Computed values

crystal; space group; system; method; remark; result
InPdPt2; P4/mmm, no. 123; -; DFT (r2SCAN); -; "dimensionless electron–phonon coupling (EPC) strength λ 0.39; Σλ_ν/λ for the three lowest phonon branches (ν = 1–3) 55 %; SC transition temperature (Tc) 0.14 K; superconducting critical temperature T_c (anisotropic calculation) 0.22 K; superconducting transition temperature from the McMillan formula 0.16 K; superconducting transition temperature from the Allen–Dynes formula 0.16 K"
K4Be3O5; C2/c; holes; HSE06+SOC; The holes are so heavy that they may hop rather than move in bands, which the calculation assumes; "thermoelectric power (TEP) at 900 K with doping of 1e+18 per cubic centimetre 888 μV K⁻¹; thermoelectric power (TEP) at 900 K with doping of 1e+19 per cubic centimetre 690 μV K⁻¹; thermoelectric power (TEP) at 900 K with doping of 1e+20 per cubic centimetre 492 μV K⁻¹; thermoelectric power (TEP) at 900 K with doping of 1e+21 per cubic centimetre 296 μV K⁻¹"